Simulation summary

Q: What does MACE-MPA-0+D3(BJ) (machine-learned potential) give for the neutral point defect Va$_{P}$ (site 4 of 8) in monoclinic In$_{4}$Ga$_{3}$AlP$_{8}$ [Pm] (32-atom cell, from the pure elements)?
A: The formation energy is 2.0 eV.

Task: estimate the hybrid DFT (HSE06) result for the neutral point defect Va$_{Ca}$ in rhombohedral CaIn$_{2}$TiO$_{6}$ [R3] (40-atom cell, from the pure elements) (remark: doubtful: it includes the strain energy of another functional's geometry).
Answer: formation energy 9.8 eV